Computed values

Compound & Functional & Remark & Index of refraction (n) for 1550 nm light \\
\hline
amorphous Ge47S30Te23 & r2SCAN with HSE06's shift & a learned potential made the glass & 3.798 \\
melt-quenched amorphous antimony-tellurium-selenium (23 at.% Sb, 67 at.% Te and 10 at.% Se) & r2SCAN with HSE06's shift & a learned potential made the glass & 4.638 \\